DFT results

Mo₅HfSi₄ [Amm2] / GGA-PBE / volume: 15.0 Å³ per atom
LaTlTe₂ [R3m] / r²SCAN / heat of formation: -1.33 eV atom⁻¹